DFT (r2SCAN) gives an O atom (bonded to 2 In and 1 Zn at 1.96 to 2.07 Å) in amorphous InGaZnO4 (cooled at 3 K/ps) (defect-free, quenched sample 4) (remark: such values missed their lab check; a learned potential made the glass) an oxygen-17 quadrupolar coupling C_Q of 4.33 MHz and a quadrupole asymmetry parameter η of 0.82.

HSE06 on r2SCAN geometries predicts that an O atom (bonded to 2 In and 2 Zn; 2.50 Å from the defect) at an O vacancy holding one H (charge +1; as H on metal; the missing O was bonded to 1 In, 1 Ga and 2 Zn; nearest metals In at 1.9 Å, Zn at 2.0 Å, Zn at 2.1 Å, Ga at 2.2 Å and Ga at 3.6 Å) in a-InGaZnO (In:Ga:Zn = 2:1:1) (remark: such values missed their lab check; a learned potential made the glass) has an oxygen-17 quadrupolar coupling C_Q of 3.83 MHz.

DFT (r2SCAN) predicts that an O atom (bonded to 1 In and 2 Ga; 3.00 Å from the defect) at interstitial H (charge -1; as H on metal; nearest metals In at 1.9 Å, In at 2.0 Å, Ga at 2.8 Å, Ga at 3.0 Å and In at 3.3 Å) in a-InGaZnO (In:Ga:Zn = 2:2:1) (remark: such values missed their lab check; a learned potential made the glass; usually not the lowest form at this charge) has an oxygen-17 quadrupolar coupling C_Q of 5.15 MHz and a quadrupole asymmetry parameter η of 0.81.

DFT (r2SCAN) gives an O atom (neighbours Zn at 1.89 Å (which has 4 O), In at 2.06 Å (5 O), In at 2.14 Å (5 O), In at 2.52 Å (6 O); 3.4 Å from the defect) at an O vacancy (charge 0; the missing O was bonded to 2 In, 1 Ga and 1 Zn; nearest metals In at 1.5 Å, In at 1.7 Å, Ga at 2.3 Å, Zn at 2.9 Å and Ga at 3.4 Å) in a-InGaZnO (In:Ga:Zn = 3:1:2) (remark: such values missed their lab check; a learned potential made the glass; includes a lasting rearrangement of the glass; the sign means little, as η is near 1) an oxygen-17 quadrupolar coupling C_Q of -2.29 MHz and a quadrupole asymmetry parameter η of 0.96.

DFT (r2SCAN) gives an O atom (bonded to 3 In at 2.11 to 2.22 Å) in a-InZnO (In:Zn = 1:1) (defect-free, quenched sample 4) (remark: such values missed their lab check; a learned potential made the glass) an oxygen-17 quadrupolar coupling C_Q of 3.05 MHz and a quadrupole asymmetry parameter η of 0.79.

HSE06 on r2SCAN geometries predicts that an O atom (bonded to 3 In and 1 Zn; 2.68 Å from the defect) at interstitial H (charge -1; as H on metal; nearest metals In at 1.8 Å, Zn at 2.2 Å, Zn at 2.5 Å, Zn at 3.2 Å and In at 3.3 Å) in a-InGaZnO (In:Ga:Zn = 5:1:6) (remark: such values missed their lab check; a learned potential made the glass; usually not the lowest form at this charge) has an oxygen-17 quadrupolar coupling C_Q of 2.39 MHz.

LAK on r2SCAN geometries predicts that an O atom (bonded to 1 Ga and 3 Zn at 1.87 to 2.06 Å) in a-InGaZnO (In:Ga:Zn = 1:1:4) (defect-free, quenched sample 2) (remark: such values missed their lab check; a learned potential made the glass) has an oxygen-17 quadrupolar coupling C_Q of -2.70 MHz.

HSE06 on r2SCAN geometries gives an O atom (bonded to 3 In and 1 Zn; 3.79 Å from the defect) at an O vacancy (charge +2; the missing O was bonded to 1 In, 1 Ga and 1 Zn; nearest metals Zn at 2.1 Å, Ga at 2.4 Å, In at 2.5 Å, In at 3.0 Å and Zn at 3.0 Å) in a-InGaZnO (In:Ga:Zn = 4:2:3) (remark: such values missed their lab check; a learned potential made the glass) an oxygen-17 quadrupolar coupling C_Q of 4.15 MHz.

HSE06 on r2SCAN geometries gives an O atom (bonded to 3 In at 2.11 to 2.31 Å) in amorphous In-Ga-Zn oxide (In:Ga:Zn = 5:1:3) (defect-free, quenched sample 1) (remark: such values missed their lab check; a learned potential made the glass) an oxygen-17 quadrupolar coupling C_Q of -3.31 MHz.

DFT (r2SCAN) predicts that an O atom (bonded to 2 In and 2 Zn; 3.16 Å from the defect) at an O vacancy holding one H (charge +1; as H on metal; the missing O was bonded to 1 In, 1 Ga and 1 Zn; nearest metals Ga at 1.6 Å, In at 2.1 Å, Zn at 2.4 Å, Zn at 3.2 Å and Zn at 3.3 Å) in a-InGaZnO (In:Ga:Zn = 1:1:2) (remark: such values missed their lab check; a learned potential made the glass) has an oxygen-17 quadrupolar coupling C_Q of 2.33 MHz and a quadrupole asymmetry parameter η of 0.48.

DFT (r2SCAN) predicts that an O atom (bonded to 3 Ga; 3.98 Å from the defect) at an O vacancy (charge 0; the missing O was bonded to 3 Ga; nearest metals Ga at 1.4 Å, Ga at 1.6 Å, Ga at 2.3 Å, Zn at 3.2 Å and Ga at 3.3 Å) in a-GaZnO (Ga:Zn = 2:1) (remark: such values missed their lab check; a learned potential made the glass) has an oxygen-17 quadrupolar coupling C_Q of 5.72 MHz and a quadrupole asymmetry parameter η of 0.31.

HSE06 on r2SCAN geometries gives an O atom (bonded to 1 Ga and 2 Zn at 1.86 to 1.91 Å) in amorphous In-Ga-Zn oxide (In:Ga:Zn = 1:3:2) (defect-free, quenched sample 4) (remark: such values missed their lab check; a learned potential made the glass) an oxygen-17 quadrupolar coupling C_Q of 4.64 MHz.